Simulation summary

We ran SevenNet-0 (machine-learned potential) on Mo$_{5}$B$_{6}$ [Cmmm] and found that its K$_{0}$ is 261 GPa.
When CdZn$_{5}$Te$_{6}$ [P3m1] is calculated with PBEsol0, the calculated bandgap is 2.64 eV.
When a freestanding sheet of BaSnO$_{2}$ (constrained to the PbSnO$_{2}$ lattice) is calculated with r2SCAN+rVV10 (remark: doubtful), the ionization energy is 4.80 eV.
When In$_{5}$GaAl$_{2}$P$_{6}$Sb$_{2}$ [Pm] is calculated with WC (remark: doubtful: it includes the strain energy of another functional's geometry), the ΔH$_{f}$ is -0.21 eV/atom.